DFT results

C16H14O2S (No. 2) | r²SCAN+rVV10 | average net Bader charge per C atom 0.02 e | average net Bader charge per H atom 0.06 e | average net Bader charge per O atom -1.25 e | average net Bader charge per S atom 1.39 e
intermetallic Mn3Co5 (No. 65) | r2SCAN | average net Bader charge per Mn atom 0.45 e | average net Bader charge per Co atom -0.27 e
intermetallic Hf5AlSn2 (No. 140) | r2SCAN | average net Bader charge per Hf atom 0.91 e | average net Bader charge per Al atom -1.27 e | average net Bader charge per Sn atom -1.65 e
C5H16ClN2O4PPd (No. 2) | r²SCAN+rVV10 | average net Bader charge per N atom -1.04 e | average net Bader charge per H atom 0.24 e | average net Bader charge per Pd atom 0.74 e | average net Bader charge per C atom 0.05 e | average net Bader charge per P atom 3.60 e | average net Bader charge per O atom -1.42 e
zirconium ruthenium palladium antimonide Zr2RuPdSb2 (No. 122) | r2SCAN | average net Bader charge per Zr atom 1.62 e | average net Bader charge per Ru atom -1.26 e | average net Bader charge per Pd atom -1.19 e | average net Bader charge per Sb atom -0.39 e
scandium nickel germanide Sc2Ni12Ge7 (No. 174) | r2SCAN | average net Bader charge per Sc atom 1.62 e | average net Bader charge per Ni atom -0.16 e | average net Bader charge per Ge atom -0.18 e
intermetallic ScPt2Au (No. 139) | r2SCAN | average net Bader charge per Sc atom 1.72 e | average net Bader charge per Pt atom -0.65 e | average net Bader charge per Au atom -0.41 e
rubidium potassium cadmium fluoride Rb2KCdF6 (No. 14) | r2SCAN | average net Bader charge per Rb atom 0.91 e | average net Bader charge per K atom 0.89 e | average net Bader charge per Cd atom 1.63 e | average net Bader charge per F atom -0.72 e
rubidium technetium bromide Rb2TcBr6 (No. 225) | r²SCAN+rVV10 | average net Bader charge per Rb atom 0.87 e | average net Bader charge per Tc atom 1.43 e | average net Bader charge per Br atom -0.53 e
G-phase Ni16Nb6Ge7 | r2SCAN | average net Bader charge per Nb atom 1.16 e | average net Bader charge per Ni atom -0.38 e | average net Bader charge per Ge atom -0.12 e
M-Nb2O5 | r2SCAN | average net Bader charge per Nb atom 2.87 e | average net Bader charge per O atom -1.15 e
SrFe5As3 (Cmcm) | r2SCAN | average net Bader charge per Sr atom 1.40 e | average net Bader charge per Fe atom 0.38 e | average net Bader charge per As atom -1.10 e
Nb3MoRu (Cmcm) | r2SCAN | average net Bader charge per Nb atom 0.64 e | average net Bader charge per Mo atom -0.53 e | average net Bader charge per Ru atom -1.39 e
beryllium chromium oxide BeCr2O4 (No. 62) | r²SCAN+U | average net Bader charge per Be atom 1.75 e | average net Bader charge per Cr atom 1.88 e | average net Bader charge per O atom -1.38 e
intermetallic MnPd8Zn2 (No. 12) | r2SCAN | average net Bader charge per Mn atom 0.97 e | average net Bader charge per Pd atom -0.26 e | average net Bader charge per Zn atom 0.54 e
zirconium vanadium fluoride ZrV2F8 (No. 12) | r²SCAN+U | average net Bader charge per Zr atom 2.88 e | average net Bader charge per V atom 1.66 e | average net Bader charge per F atom -0.77 e